r2SCAN predicts that InGaAlN3 (space group No. 8) (remark: without LO-TO splitting) has a highest phonon wavenumber at q = 0 (without LO–TO splitting) of 709 cm^-1. r2SCAN gives AgHg2Cu3 (space group No. 164) (remark: without LO-TO splitting) a highest phonon wavenumber at q = 0 (without LO–TO splitting) of 162 cm^-1.